Computed values

According to r²SCAN, a (010) surface slab of Ru-Ir-Co compound RuIrCo3 (thickness t ≈ 7 Å (ordered-cell indices), Rh substitution at the outermost Co sites) has a mean density of states in a window of roughly ±0.2 eV centred on EF of 1.260 states/eV per atom, a spin polarization P close to the Fermi level of -9.24 % and a maximum local spin moment of 2.048 μB.
According to rev-vdW-DF2, Ga replacing B (site 2 of 3) in HfFeB4 (hafnium iron boride) (Cmmm) (site fraction 1/16) has a mean density of states in a window of roughly ±0.4 eV centred on EF of 0.367 states/eV per atom.
At the GGA-PBEsol level, Be2Zn3SSe4 (Imm2) shows a volume per atom of 19.5 Å³ per atom.
According to r2SCAN+SOC, Al replacing Si (next to 2 Ni) in HfPt2NiSi4 (hafnium platinum nickel silicide) (Pm) (site fraction 1/16) (remark: doubtful: it includes the strain energy of another functional's geometry) has a ΔE_sub of -0.39 eV.
According to r²SCAN, a (11-20)-oriented surface of Ir-Pd compound IrPd5 (P-6m2) (5.5 Å thick) has a surface energy σ of 1.90 J m⁻².
According to HSE12s, a (001)-oriented surface of KLiCu2Br4 (potassium lithium copper bromide) (I222) (12.5 Å thick) has a calculated direct band gap of 3.909 eV.
According to N12, a (110)-oriented surface of Co-Pt-Cu compound CoPtCu (I4mm) (11.3 Å thick) has a net spin moment of 0.65 Bohr magnetons per atom.
According to r2SCAN+rVV10, an ultrathin sheet of In3GaSe4 (indium gallium selenide) (Cm) (2-layer) (remark: doubtful) has an ionization potential of 5.76 eV.
At the GGA-PBEsol level, Li replacing Ag (13-fold site) in Ba-Mg-Ag-Zn compound BaMg2Ag4Zn (R-3m) (site fraction 1/16) shows a ΔE_sub of -0.02 eV.
At the r²SCAN level, Se replacing P in TaNb3As2P2 (C2) (with 12.5% selenium) shows a mean density of states in a window of roughly ±0.4 eV centred on EF of 0.260 states/eV per atom.
At the TPSS level, InAl2Ga3PAs5 (Cm) (remark: doubtful: it includes the strain energy of another functional's geometry) shows a ΔHf of -0.36 eV atom⁻¹.
According to MACE-MPA-0 (machine-learned potential), a neutral Ca vacancy in CaSc2SiN4 (Cmcm) (48-atom supercell, referenced to the pure elements) has a defect formation energy of 3.30 eV.
According to HSE, Hg substituting for Al in HfNb2Al2 (P4/mbm) (1 in 12) has a ΔE_sub of 1.91 eV.
At the TASK level, a (100)-oriented surface of trinickel silicide (Ni3Si) (I4/mmm) (8.7 Å thick) shows an electron work function of 4.35 eV.
At the r²SCAN level, the Ca-Ag-Au-Pb compound Ca4AgAu3Pb8 (I-42m) shows a crystal density of 9.862 g/cc, an average nearest-neighbour interatomic distance of 3.108 Å, a length of lattice vector a of 6.688 Å, a lattice parameter c of 18.95 Å, an average bond length from Ag to its 12 closest atoms of 3.172 Å and an average bond length from Au to its 12 closest atoms of 3.161 Å.
At the r²SCAN level, AgIn2BiTe2 (silver indium bismuth telluride) (I-4m2) shows a volume per atom of 35.6 Å³ per atom.
According to r²SCAN, the (10-10) surface of Ta2CoAl3 (P63/mmc) (8.8 Å film) has an electron work function of 4.07 eV.
According to GGA-PBEsol, a (100) surface slab of W3MoC4 (tungsten molybdenum carbide) (~7 Å slab cut parallel to {11-20} of the hexagonal parent structure, with Cr occupying the outermost Mo sites) (remark: doubtful) has a spin polarization P close to the Fermi level of -0.22 % and a maximum local spin moment of 0.399 μB.
At the DFT-LDA level, a neutral Rb self-interstitial in Rb2CaZn2S4 (rubidium calcium zinc sulfide) (C2/m) (36-atom supercell, referenced to the pure elements) (remark: doubtful: it includes the strain energy of another functional's geometry) shows a defect formation energy of 1.37 eV.
At the EV93 level, a (010)-oriented surface of yttrium orthoniobate (YNbO4) (P2/c) (16.2 Å thick) shows a calculated direct band gap of 3.364 eV. Experiment gives bulk YNbO4 (C2/c) an optical gap of 4.4 eV (luminescence excitation spectrum).
According to GW (G0W0 from r2SCAN), a sheet of WMoO6 (Pm) (1 layer) has a calculated direct band gap of 4.265 eV.
At the rMS-RPBEl level, the Ba-Ni-Sn compound BaNiSn2 (R-3m) (remark: doubtful: it includes the strain energy of another functional's geometry) shows a ΔHf of -0.49 eV atom⁻¹.
According to r²SCAN, SrLaCuTe3 (strontium lanthanum copper telluride) (P21/m) has a volume per atom of 33.5 Å³ per atom.
At the PBEsol+DMFT level, a (110)-oriented surface of Pd-Au-Sn compound PdAuSn (I4mm) (7.5 Å thick) shows a maximum dynamically screened moment of a d shell in the paramagnetic state of 0.010 μB, a maximum instantaneous local moment of a d shell of 0.649 μB and a quasiparticle mass enhancement of 1.010.
At the r2SCAN+rVV10 level, a neutral As vacancy in BaMnFeAs2 (I-4m2) (25-atom cell, from the pure elements) (remark: doubtful: it includes the strain energy of another functional's geometry) shows a defect formation energy of 2.61 eV.
At the HSE03 level, the Mn-Al compound MnAl2 (Cmcm) shows a total spin moment ms of the cell of 34.85 μB and a maximum local spin moment of 3.426 μB.
According to WC, a Li4OBr2(100) slab (I4/mmm) (7.8 Å thick) (remark: doubtful: it includes the strain energy of another functional's geometry) has a surface energy σ of 0.38 J m⁻².
At the N12 level, a neutral In vacancy (site 2 of 6) in In6SSe8 (Cm) (45-atom cell, from the pure elements) (remark: doubtful: it includes the strain energy of another functional's geometry) shows a defect formation energy of 2.81 eV.
At the r2SCAN+rVV10 level, a (0001)-oriented surface of Mg-Pd-Al compound Mg3Pd4Al2 (P-3m1) (8.4 Å thick) shows an electron work function of 3.35 eV.
At the r2SCAN+SOC level, the Nb-Cu compound NbCu2 (P63/mmc) shows a mean density of states in a window of roughly ±0.4 eV centred on EF of 1.050 states/eV per atom.
According to r²SCAN, Si replacing As (site 1 of 2) in B5N3As2 (Cm) (site fraction 1/6) has a length of lattice vector a of 9.545 Å, a lattice parameter b of 2.834 Å, a lattice parameter c of 7.197 Å, a doped-site bond distance d_avg, averaged over the 4 nearest neighbours of 1.965 Å and a volumetric strain based on volume per atom of -1.351 %.
At the GGA-PBEsol level, Ga4B4P5TeSb2 (P1) (pair arrangement: intermediate) (remark: doubtful: the reference from which the result counts may be unsound) shows an E(pair) − E(isolated defects) of 0.278 eV.